Simulation summary

At the r2SCAN+U level, Ag2FeF6 (C2/m) (remark: has imaginary modes; may be too low, without LO-TO splitting) shows a maximum phonon wavenumber of 505 cm^-1.
According to r²SCAN, RbBa2(N3)5 (P2/c) has a maximum phonon wavenumber of 2209 cm^-1, a maximum ωLO(Γ) of 2208 cm^-1, an average phonon frequency of 535 cm^-1, a Debye temperature ΘD based on the mean phonon frequency ⟨ω⟩ of 1026 K, a largest gap in the phonon spectrum of 706 cm^-1 and an E_ZPE of 99.4 meV per atom.
According to r2SCAN+rVV10, NaC3H2O3N3·H2O (P-1, no. 2) has a maximum phonon wavenumber of 3593 cm^-1, a maximum ωLO(Γ) of 3593 cm^-1, an average phonon frequency of 943 cm^-1, a Debye temperature ΘD based on the mean phonon frequency ⟨ω⟩ of 1809 K, a largest gap in the phonon spectrum of 1277 cm^-1 and an E_ZPE of 175.4 meV per atom.
At the r²SCAN level, H5KO8P2 (P2_1/c, no. 14) shows a maximum phonon wavenumber of 3187 cm^-1, a maximum ωLO(Γ) of 3187 cm^-1, an average phonon frequency of 815 cm^-1, a Debye temperature ΘD based on the mean phonon frequency ⟨ω⟩ of 1564 K, a largest gap in the phonon spectrum of 672 cm^-1 and an E_ZPE of 151.6 meV per atom.
According to r2SCAN+U, CrO2Sn (P6_3/mmc, no. 194) (remark: may be too low, without LO-TO splitting) has a maximum phonon wavenumber of 597 cm^-1.
According to r²SCAN, MnFeSi (P-62m) has a maximum phonon wavenumber of 434 cm^-1, an average phonon frequency of 250 cm^-1, a Debye temperature ΘD based on the mean phonon frequency ⟨ω⟩ of 479 K, a largest gap in the phonon spectrum of 41 cm^-1, an E_ZPE of 46.4 meV per atom and a specific isochoric heat capacity cv at T = 298 K of 0.472 J/g·K.
According to r2SCAN+U, FeMn2NbO6 (R3, no. 146) has a maximum phonon wavenumber of 765 cm^-1, a maximum ωLO(Γ) of 765 cm^-1, an average phonon frequency of 332 cm^-1, a Debye temperature ΘD based on the mean phonon frequency ⟨ω⟩ of 636 K, a largest gap in the phonon spectrum of 51 cm^-1 and an E_ZPE of 61.7 meV per atom.
According to r²SCAN, Ca4GeS5 (I4) has a maximum phonon wavenumber of 342 cm^-1, a maximum ωLO(Γ) of 342 cm^-1, an average phonon frequency of 187 cm^-1, a Debye temperature ΘD based on the mean phonon frequency ⟨ω⟩ of 359 K, a largest gap in the phonon spectrum of 0 cm^-1 and an E_ZPE of 34.8 meV per atom.
According to r²SCAN, O8SnZr3 (P-43m, no. 215) has a maximum phonon wavenumber of 739 cm^-1, a maximum ωLO(Γ) of 728 cm^-1, an average phonon frequency of 371 cm^-1, a Debye temperature ΘD based on the mean phonon frequency ⟨ω⟩ of 712 K, a largest gap in the phonon spectrum of 31 cm^-1 and an E_ZPE of 69.0 meV per atom.
At the r2SCAN+rVV10 level, C12H8Cl2N2Pb (C2/c, no. 15) shows a maximum phonon wavenumber of 3166 cm^-1.
According to r2SCAN+U+rVV10, NaMo2O2Cl6 (C2/m) (remark: may be too low, without LO-TO splitting) has a maximum phonon wavenumber of 630 cm^-1.
According to r²SCAN, Y211 (Pnma, no. 62) has a maximum phonon wavenumber of 606 cm^-1, a maximum ωLO(Γ) of 606 cm^-1, an average phonon frequency of 287 cm^-1, a Debye temperature ΘD based on the mean phonon frequency ⟨ω⟩ of 550 K, a largest gap in the phonon spectrum of 0 cm^-1 and an E_ZPE of 53.4 meV per atom.
At the r²SCAN level, B20InNi21 (Pm-3m, no. 221) shows a maximum phonon wavenumber of 846 cm^-1, an average phonon frequency of 382 cm^-1, a Debye temperature ΘD based on the mean phonon frequency ⟨ω⟩ of 733 K, a largest gap in the phonon spectrum of 130 cm^-1, an E_ZPE of 71.1 meV per atom and a specific isochoric heat capacity cv at T = 298 K of 0.495 J/g·K.
At the r2SCAN+U level, ZnCoF6 (R-3) shows a maximum phonon wavenumber of 690 cm^-1, a maximum ωLO(Γ) of 681 cm^-1, an average phonon frequency of 317 cm^-1, a Debye temperature ΘD based on the mean phonon frequency ⟨ω⟩ of 608 K, a largest gap in the phonon spectrum of 57 cm^-1 and an E_ZPE of 58.9 meV per atom.
At the r²SCAN level, Hf5Ge3 (P63/mcm) shows a maximum phonon wavenumber of 258 cm^-1, an average phonon frequency of 148 cm^-1, a Debye temperature ΘD based on the mean phonon frequency ⟨ω⟩ of 284 K, a largest gap in the phonon spectrum of 0 cm^-1, an E_ZPE of 27.5 meV per atom and a specific isochoric heat capacity cv at T = 298 K of 0.171 J/g·K.
At the r2SCAN+rVV10 level, Cl9PRe (P-1, no. 2) shows a maximum phonon wavenumber of 662 cm^-1, an average phonon frequency of 215 cm^-1, a Debye temperature ΘD based on the mean phonon frequency ⟨ω⟩ of 413 K, a largest gap in the phonon spectrum of 177 cm^-1, an E_ZPE of 40.0 meV per atom and a specific isochoric heat capacity cv at T = 298 K of 0.454 J/g·K.
According to r²SCAN, BiS6Sc3 (P2_1/m, no. 11) has a maximum phonon wavenumber of 385 cm^-1, a maximum ωLO(Γ) of 385 cm^-1, an average phonon frequency of 205 cm^-1, a Debye temperature ΘD based on the mean phonon frequency ⟨ω⟩ of 394 K, a largest gap in the phonon spectrum of 0 cm^-1 and an E_ZPE of 38.2 meV per atom.
At the r²SCAN level, yttrium borate (P-1, no. 2) shows a maximum phonon wavenumber of 1483 cm^-1, a maximum ωLO(Γ) of 1483 cm^-1, an average phonon frequency of 512 cm^-1, a Debye temperature ΘD based on the mean phonon frequency ⟨ω⟩ of 982 K, a largest gap in the phonon spectrum of 208 cm^-1 and an E_ZPE of 95.2 meV per atom.
According to r²SCAN, F6LiRu (R-3, no. 148) has a maximum phonon wavenumber of 724 cm^-1, a maximum ωLO(Γ) of 721 cm^-1, an average phonon frequency of 317 cm^-1, a Debye temperature ΘD based on the mean phonon frequency ⟨ω⟩ of 609 K, a largest gap in the phonon spectrum of 174 cm^-1 and an E_ZPE of 59.0 meV per atom.
According to r2SCAN+U, inverse weberite MnFeF5·2H2O has a maximum phonon wavenumber of 3684 cm^-1, a maximum ωLO(Γ) of 3684 cm^-1, an average phonon frequency of 715 cm^-1, a Debye temperature ΘD based on the mean phonon frequency ⟨ω⟩ of 1372 K, a largest gap in the phonon spectrum of 1890 cm^-1 and an E_ZPE of 133.0 meV per atom.
At the r²SCAN level, CrVO4-type thallium(III) phosphate shows a maximum phonon wavenumber of 1139 cm^-1, a maximum ωLO(Γ) of 1139 cm^-1, an average phonon frequency of 445 cm^-1, a Debye temperature ΘD based on the mean phonon frequency ⟨ω⟩ of 854 K, a largest gap in the phonon spectrum of 241 cm^-1 and an E_ZPE of 82.8 meV per atom.
According to r²SCAN, K2NiF4-type dicalcium silicate (I4/mmm, no. 139) has a maximum phonon wavenumber of 880 cm^-1, a maximum ωLO(Γ) of 835 cm^-1, an average phonon frequency of 404 cm^-1, a Debye temperature ΘD based on the mean phonon frequency ⟨ω⟩ of 774 K, a largest gap in the phonon spectrum of 0 cm^-1 and an E_ZPE of 75.1 meV per atom.
According to r²SCAN, GeHf3O8 (P-43m, no. 215) has a maximum phonon wavenumber of 784 cm^-1, a maximum ωLO(Γ) of 771 cm^-1, an average phonon frequency of 390 cm^-1, a Debye temperature ΘD based on the mean phonon frequency ⟨ω⟩ of 749 K, a largest gap in the phonon spectrum of 37 cm^-1 and an E_ZPE of 72.6 meV per atom.
According to r²SCAN, CCa2F2O3 (Pbcn, no. 60) has a maximum phonon wavenumber of 1569 cm^-1, a maximum ωLO(Γ) of 1569 cm^-1, an average phonon frequency of 436 cm^-1, a Debye temperature ΘD based on the mean phonon frequency ⟨ω⟩ of 835 K, a largest gap in the phonon spectrum of 320 cm^-1 and an E_ZPE of 81.0 meV per atom.